First-principles data

diffusion of the Si self-interstitial along the coincidence interface of tetragonal MoSi2(110) with β-Si3N4(0001), matched at 3:1 surface cells, rotated by 29.9°, Si3N4 strained by 3.1% and 2.8%; DFT-r2SCAN (remark: this method missed its lab check; an idealized interface; may depend on the cell's width); migration barrier (along [-111]): 1.78 eV; migration barrier (in the plane, perpendicular to [-111]): 1.78 eV; migration barrier in the easiest direction minus the bulk's: 1.37 eV; migration barrier in the easiest direction minus the bulk's, plus the segregation energy: -4.85 eV
solid Co(C5H5)2, molecular crystal, space group P21/c, 2 formula units per primitive cell, hypothetical packing copied from the Fe analogue; rev-vdW-DF2 (remark: this method missed its lab check on differences between like compounds); change in zero-point energy on sublimation: -3.7 kJ/mol
pair of neutral He and Te atoms in vacuum, spin treatment: unrestricted, state: lowest found; scalar-relativistic r2SCAN; expectation value of S² (0.35 Å apart): 0.00; expectation value of S² (0.4 Å apart): 0.00; expectation value of S² (0.45 Å apart): 0.00; expectation value of S² (0.5 Å apart): 0.00; expectation value of S² (0.6 Å apart): 0.00; expectation value of S² (0.7 Å apart): 0.00
amorphous SiO₂ surface bearing 4.1 OH groups per nm², reaction O-[C3H9Si]* + HfCp(OMe)3 → O-Hf(C5H5)(OMe)2* + [C3H9Si]OMe (HfCp(OMe)3 = (cyclopentadienyl)trimethoxohafnium) at a full inhibitor layer of (dimethylamino)trimethylsilane (bound by SiMe3(NMe2) + H* → SiC3H9* + C2H7N; 2.8 per nm²), A = 1.45 nm², P = 10 Pa; transition-state theory on ωB97M-V//r2SCAN+rVV10 (remark: not checked against measurements; one patch of a glass that a learned potential made; the slab has a lower form; with estimated vibrations); log10 of the net rate per site in s⁻¹, ignoring competing reactions (150 °C): -14.1; log10 of the net rate per site in s⁻¹, ignoring competing reactions (250 °C): -12.8; log10 of the net rate per site in s⁻¹, ignoring competing reactions (350 °C): -11.9
non-crystalline In–Ga–Zn oxide with [In]:[Ga]:[Zn] = 3:1:2, O atom (bonded to 3 In and 1 Zn; 3.86 Å from the defect) at interstitial H (charge -1; as H on metal; nearest metals In at 1.7 Å, In at 3.1 Å, In at 3.3 Å, Ga at 3.6 Å and Zn at 3.7 Å); DFT-r2SCAN (remark: such values missed their lab check; a learned potential made the glass; usually not the lowest form at this charge); quadrupole coupling C_Q of ¹⁷O: -3.43 MHz; field-gradient asymmetry η: 0.82
added oxygen atom in amorphous Ru₇₀Ta₃₀, in one cell, at the highest saddle of the easiest endless path, with nearby atoms Ta 2.00, Ru 2.03, Ru 2.07, Ta 2.55 Å away, without zero-point energy; RPBE on rescaled r2SCAN geometries (remark: not checked against measurements; for H in metallic glasses such barriers are mostly above the measured ones; a learned potential made the glass); activation energy of permeation (per atom, from triplet O2 gas): -0.49 eV; activation energy of diffusion: 1.82 eV
otherwise H-passivated Si(001)-(2×1) surface, band of the wag of BH2 bonded to Ge and Si (mixed with the bend of SiH bonded to B and two Si; the higher in wavenumber of 2 such; one mode per cell) at the reacting site after the step BH3(g) → BH2* + H* (at the two atoms of one dimer (bare Si and bare Ge)), cell area 2.4 nm²; r2SCAN+rVV10 (remark: the product may have lower forms); share of the named motion in the band: 72 %
TiO₂ anatase, epitaxial (101) film at -3% misfit strain, C2/m symmetry, axes referred to the undistorted anatase cell; PBEsol on r2SCAN+rVV10 geometries (remark: this method missed its lab check); optical permittivity along a: 6.49; optical permittivity along b: 7.09; optical permittivity along c: 6.14
N on O's site in amorphous InGaZnO4, at an O site originally bonded to Ga at 1.82 Å, Zn at 2.01 Å, In at 2.11 Å, Fermi level at the conduction band minimum, against ½N2 and ½O2; HISS (remark: a learned potential made the glass; not checked against measurements, and a related check on crystals missed; one site in one model); formation energy (charge +1): 5.91 eV; formation energy (charge -1): 3.25 eV
ZnO (wurtzite), Mg content 8.33% of cation sites, fully relaxed Zn₄₄Mg₄O₄₈ supercell, one special quasi-random structure; r2SCAN+rVV10; mean Born effective charge of Zn (perpendicular to c): 2.07 e; mean Born effective charge of Zn (along c): 2.12 e; mean Born effective charge of Mg (perpendicular to c): 1.91 e; mean Born effective charge of Mg (along c): 1.99 e; mean Born effective charge of O (perpendicular to c): -2.05 e; mean Born effective charge of O (along c): -2.11 e
Hf₀.₅Zr₀.₅O₂ with the monoclinic P21/c structure, Mg acceptors on 3.12% of the cation sublattice, O-site vacancies (1.56%) providing charge compensation, on a (111) polar-phase template at +2% epitaxial strain, in its own energetically favored orientation, one Zr₁₆Hf₁₅MgO₆₃ quasirandom configuration; DFT (LDA) (remark: not checked against measurements); shortest edge of the pseudocubic cell: 4.911 Å; middle edge of the pseudocubic cell: 5.054 Å; longest edge of the pseudocubic cell: 5.278 Å
Co(cyclo[C(CHCH3)CHCHCHCH]) adsorbed on Co(0001); RPBE//rev-vdW-DF2 (remark: the same calculation in rev-vdW-DF2 missed its lab check); formation energy (against Co(s), CH4(g) and H2(g)): 9.41 eV
transition state of the gas-phase abstraction Ru(CH2CHCHCH2)(PhEt) + CH3 → Ru(cyclo[C(CHCH3)CHCHCHCHCH])(CH2CHCHCH2) + CH4, doublet path; PhEt: ethylbenzene; ωB97X-D3(BJ); C-H distance (breaking bond): 1.30 Å; C-H Mayer bond order (breaking bond): 0.53; C-H distance (forming bond): 1.40 Å; C-H Mayer bond order (forming bond): 0.52
reaction Ru(C6H6)(tmm)* + O* → Ru(tmm)* + cyclo[CH(O)CHCHCHCHCH]* on Ru(0001), tmm: trimethylenemethane; harmonic transition-state theory on rev-vdW-DF2 (remark: this method missed its lab check on barriers; only an estimate, as no saddle converged); log10 of the forward rate constant in s⁻¹ (200 °C, per site at unit coverages): -3.0; log10 of the forward rate constant in s⁻¹ (300 °C, per site at unit coverages): -0.4; log10 of the forward rate constant in s⁻¹ (400 °C, per site at unit coverages): 1.5; log10 of the backward rate constant in s⁻¹ (300 °C, per site at unit coverages): -12.6
gaseous InH2(OiPr)⁺, doublet, cation of: dihydrido(isopropoxo)indium; ωB97X-D3(BJ); zero-point energy: 2.961 eV
Al at the Σ3 (111)[11̄0] STGB of Mo (bcc), sitting substitutionally on Mo positions, solute excess counted as 5.82 solute atoms per nm²; LAK + Landauer transport (remark: the same calculation in r2SCAN missed its lab check on pure metals' clean boundaries; may not be converged); specific resistance added to the clean boundary's: 0.664 fΩ m²; specific resistance: 1.47 fΩ m²; mean electron reflection probability: 63.1 %; Landauer conductance per area: 0.4290 ×10¹⁵ S/m²